DFT results

Within r2SCAN meta-GGA, the fcc Cu(111) / 15 atomic planes of N-terminated rock-salt TiN(111) / fcc Cu(111) junction (listed from the bottom up, matched at 13:9:13 surface cells, strained by up to 1%, each crystal's close-packed rows turned from the last one's by 14° then 14°, the two leads aligned) (remark: an idealized interface) is found to have an interlayer spacing (between the TiN and the upper Cu) of 1.76 Å, a shortest N-Cu distance (between the TiN and the upper Cu) of 1.91 Å and a shortest Ti-Cu distance (between the TiN and the upper Cu) of 2.77 Å.
Within r2SCAN meta-GGA, an O atom (bonded to 2 In and 2 Ga at 2.05 to 2.17 Å) in amorphous In-Ga oxide (In:Ga = 1:2) (defect-free, quenched sample 1) (remark: such values missed their lab check; a learned potential made the glass) is found to have a quadrupole coupling C_Q of ¹⁷O of -2.39 MHz and a field-gradient asymmetry η of 0.70.
The reaction Si-H* + MoO2Cl2 → Si-MoO2Cl* + HCl (ligand exchange on a hydrogen-ended surface) on 2×1-reconstructed Si(100) with each dimer atom terminated by one H (1.18 nm² supercell) was studied in HSE06-D3(BJ)//r2SCAN+rVV10 with a ωB97M-V cluster correction (remark: not checked against measurements), where its activation barrier (from the adsorbed state) equals 1.49 eV, its transition-state energy (relative to the separated reactants) equals 0.89 eV, its reverse barrier (from the adsorbed products) equals 0.73 eV and its overall barrier (largest rise from any state to a later one, desorption included) equals 1.49 eV.
the Σ59 (3 3 10)[1-10] symmetric tilt grain boundary in bcc W was studied in r2SCAN meta-GGA (remark: not checked against measurements), where its work of separation to the crystal's plain, relaxed faces equals 5.24 J/m² and its work of cleaving the perfect crystal on the boundary's planes equals 8.04 J/m².
The etch step (*Ge)(*GeH)(*Si)Si(OH) + HCl(g) → (*Ge)(*GeH)SiCl(OH) + *SiH (HCl breaking the Si-Si back bond) on dimer-reconstructed (100) face of Si0.5Ge0.5 with OH bound to each dimer's silicon atom and H to its germanium partner, alternating sides along the row (central Si, starting bonds to O/Si/Ge/Ge = 1.66/2.36/2.40/2.47 Å, dissociation of the 2.36 Å bond, 1.22 nm² per cell) was studied in HSE06-D3(BJ)//r2SCAN+rVV10 (remark: its k-points omit Γ, so the gap may be too wide; one random arrangement of the alloy), where its calculated gap of the thin slab with its surface states (before the step) equals 1.89 eV, its highest occupied level of the slab (before the step, relative to vacuum) equals -4.99 eV, its lowest unoccupied level of the slab (before the step, relative to vacuum) equals -3.10 eV, its calculated gap of the thin slab with its surface states (at the transition state) equals 1.79 eV and its calculated gap of the thin slab with its surface states (with the products adsorbed) equals 2.06 eV.
Within transition-state theory on r2SCAN+rVV10, the reaction Ru(EtCp)(dmpd) → C14H19Ru* + H* (by C-H scission; Ru(EtCp)(dmpd) = (2,4-dimethylpentadienyl)(ethylcyclopentadienyl)ruthenium) on Cu(111) (clean surface) (0.88 nm² slab cell, gas phase at 10 Pa) (remark: this method missed its lab check on sticking probabilities; crowded by its periodic images) is found to have a Arrhenius activation energy of the reaction from the adsorbed state (250 °C) of 0.92 eV, a log10 of the prefactor of the reaction from the adsorbed state in s⁻¹ (250 °C) of 12.5, a log10 of the rate constant of the reaction from the adsorbed state in s⁻¹ (250 °C) of 3.7, a log10 of the reverse rate constant in s⁻¹ (250 °C) of 4.5 and a log10 of the reaction probability per collision (250 °C) of -3.1.
The removal of one surface atom as HfCl4(g) on hydroxylated m-HfO2(001) (7.6 bridging OH/nm²) after adsorption of 5.7 HCl/nm² (1.05 nm² supercell) was studied in HSE06//r2SCAN+rVV10 (remark: not checked against measurements; a rebuilt layer, which a real surface needn't reach; an upper bound), where its removal energy (at the easiest site found, with any ligands taken from the surface) equals 2.16 eV.
MoO2Cl2 adsorbed on a full inhibitor layer of butyltrihydroxysilane (bound by Si(nBu)(OH)3 + OH* → SiC4H11O3* + H2O; 3.6 per nm²), less one molecule per cell, on amorphous Al2O3 with 7.2 OH per nm² (1.11 nm² cell, gas at 10 Pa) was studied in transition-state theory on optB88-vdW//r2SCAN+rVV10 (remark: not checked against measurements; one patch of a glass that a learned potential made; the reference layer relaxed to a lower form; the slab has a lower form; with estimated vibrations), where its log10 of the equilibrium fractional coverage by the intact molecule, ignoring reactions (400 °C) equals -6.1.